- ordered Sn₀.₅Ge₀.₅Se₀.₅Te₀.₅ (space group R3m), (112̄0) surface, 6.3 Å film: DFT (PBE) CBM depth below vacuum 4.1 eV
- hafnium tin selenide Hf₃SnSe₈ (space group P3̄m1), Va_Hf×, 36-atom cell, from the pure elements: rev-vdW-DF2 (remark: doubtful: it includes the strain energy of another functional's geometry) E_form 6.8 eV
- ordered Mg₀.₇₅Zn₀.₂₅O (space group Pm3̄m): rigid-ion Morse (force field) VRH shear modulus G 103.5 GPa, polycrystalline Young's modulus (Hill) 258.8 GPa, ΔE_mix vs. Fm3̄m ZnO and Fm3̄m MgO 2.529 meV/atom, ν_VRH 0.251, polycrystalline longitudinal sound velocity 8.346 km/s, S-wave velocity of the polycrystalline material 4.815 km/s
- ordered Hf₀.₅Ti₀.₅SSe (space group P3m1), Te_S (next to 3 Hf), 1 in 8: DFT (PBE) (remark: doubtful: it includes the strain energy of another functional's geometry) substitution energy E_sub 1.3 eV
- rhombohedral lithium niobate (space group R3c), (112̄0) surface, 5.1 Å film: DFT (PBE) computed Eg (direct) 3.587 eV; vs expt.: bulk LiNbO3 (R3c): smallest direct gap 4.0 eV (single crystal, 298 K, direct transition)
- calcium cobalt sulfide CaCo₂S₄ (space group Fd3̄m): DFT (LDA) mh* (harmonic average over directions) 1.494 mₑ
- barium lead titanium oxide BaPbTi₂O₆ (space group Imm2), Fe_Ti, 25% Fe: PBEsol+U net magnetic moment of the simulation cell (spin only) 4 Bohr magnetons, largest on-site spin moment 3.566 Bohr magnetons
- ordered In₀.₅Ga₀.₅P₀.₅As₀.₅ (space group R3m), (112̄0) surface, 6.1 Å film: hybrid DFT (HSE06) CBM depth below vacuum 4.5 eV